Computed values

Task: estimate the r²SCAN result for the lanthanum copper silicide LaCu3Si (Cmcm).
Answer: σ_abs/V for a small spherical nanoparticle in water at λ = 400–700 nm 23 μm²/μm³ and σ_abs/V for a small spherical nanoparticle in water at λ = 700–1350 nm 4.8 μm²/μm³

Q: What does r²SCAN give for BaMgIrZn2 intermetallic (P4/mmm)?
A: The σ_abs/V for a small spherical nanoparticle in water at λ = 400–700 nm is 15 μm²/μm³ and the σ_abs/V for a small spherical nanoparticle in water at λ = 700–1350 nm is 16 μm²/μm³.

Task: estimate the r²SCAN+rVV10 result for CaBi intermetallic (P4/mmm).
Answer: σ_abs/V for a small spherical nanoparticle in water at λ = 400–700 nm 33 μm²/μm³ and σ_abs/V for a small spherical nanoparticle in water at λ = 700–1350 nm 1.1 μm²/μm³

Task: estimate the r²SCAN+rVV10 result for SrCa2ZnN (P4/mmm).
Answer: σ_abs/V for a small spherical nanoparticle in water at λ = 400–700 nm 16 μm²/μm³ and σ_abs/V for a small spherical nanoparticle in water at λ = 700–1350 nm 12 μm²/μm³